First-principles data

Formula  Symmetry  Case  Theory  Remark  Mean outward relaxation of the nearest neighbours around the defect [Å]  Maximum host-atom displacement Δr$_{max}$ [Å]
Ba$_3$AuGa  Fmmm  neutral missing Ga atom, supercell of 30 atoms  r2SCAN  -  -0.016  0.149
RbAg$_3$Br$_6$  P1  neutral missing Br atom (site 1 of 6), supercell of 30 atoms  PBEsol  -  -0.014  0.447
Sr$_2$Zn$_3$Al$_4$Si  P-4m2  neutral missing Al atom (site 1 of 3), supercell of 30 atoms  r2SCAN  -  -0.047  0.103
TaNi$_{14}$Ga  P4/mmm  neutral missing Ni atom (site 3 of 5), supercell of 32 atoms  r2SCAN  -  -0.024  0.031
LuAlSi  Cmcm  neutral missing Si atom, supercell of 36 atoms  r2SCAN  -  -0.020  0.057
Mg$_4$ScZn$_5$  P4/mmm  neutral Zn antisite on the Sc site, supercell of 40 atoms  r2SCAN  -  -0.207  0.222
Ga$_6$NP$_5$  P3m1  neutral missing P atom (site 3 of 5), supercell of 48 atoms  r2SCAN  -  -0.098  0.391
CsH$_4$MnO$_2$F$_4$  C2/c  neutral missing F atom (site 2 of 2), supercell of 24 atoms  PBEsol  -  0.037  1.107
Sn3PtS4Se4  P1  neutral Se-on-Sn antisite (site 2 of 3), 24-atom cell  r2SCAN+D3(BJ)  -  -0.012  0.079
Bi$_4$As$_2$S$_3$  P-3m1  neutral As antisite on the Bi site (3-fold site), supercell of 36 atoms  r2SCAN+D3(BJ)  -  -0.318  0.339
Zr2PtGe2  P4/mbm  neutral Pt vacancy, 30-atom cell  r2SCAN  -  -0.107  0.108
double perovskite Ba$_2$MoNiO$_6$  Fm-3m  neutral Mo antisite on the Ni site, supercell of 40 atoms  r2SCAN  not the ground state  -0.048  0.048
AgCu$_3$Zn$_4$  P4/mmm  neutral Ag antisite on the Cu site (site 2 of 3), supercell of 32 atoms  r2SCAN  -  0.050  0.058
HgZn3Te4  Pm  neutral Te vacancy (site 3 of 4), 32-atom cell  r2SCAN  -  -0.367  2.780
Sr2FeNbO6  P21/c  neutral Sr vacancy, 40-atom cell  PBEsol  not the ground state  0.056  0.378
Tl$_2$MnSnTe$_4$  I-42m  neutral missing Mn atom, supercell of 32 atoms  r2SCAN  not the ground state  0.222  0.431